Crystal & Case & Functional & Remark & Share of the named motion in the band [%] \\
\hline
(101)-oriented alpha-cristobalite SiO2 with 4.9 Q3 Si-OH surface sites per nm² & band of the symmetric Si-C stretch of CH3 bonded to Si (mixed with the symmetric Si-O stretch of O bonded to two Si; one mode per cell) at the reacting site before the step O-SiMe3* + ZrCl4 → O-ZrCl3* + SiMe3Cl (earlier: SiMe3(NMe2) binds at O-H and loses NMe2 as HNMe2), A_cell = 1.6 nm² & r²SCAN+rVV10 & less sure, as it couples to atoms that were held & 72 \\